According to LAK on r2SCAN geometries, a Zn atom (bonded to 4 O; 2.49 Å from the defect) at interstitial H (charge +1; as a hydroxyl; nearest metals Ga at 2.4 Å, Zn at 2.5 Å, In at 2.6 Å, In at 3.1 Å and Zn at 3.1 Å) in a-InGaZnO4 cooled at a rate of 3 × 10¹² K/s (remark: such values missed their lab check; a learned potential made the glass) has a quadrupole coupling C_Q of ⁶⁷Zn of -32.8 MHz.